According to LAK, ordered InP0.5As0.5 [P-4m2] (+3% biaxial strain in the (001) plane) has a frequency of the lowest Γ-point optical mode (negative values denote imaginary frequencies) of 34.47 cm^-1. According to HSE06, SnZn3Zr4O12 [Im-3] has a computed direct band gap of 4.788 eV. According to SCAN, ordered In0.75Ga0.25 [Cmmm] (-4.5% biaxial strain in the (100) plane) has an average DOS within approximately ±0.2 eV of the Fermi level of 0.431 states/eV per atom and an average Fermi velocity of 11.56 10⁵ m/s. At the PBE0@PBE level, InGaPAs [Pmm2] shows a computed direct band gap of 1.645 eV.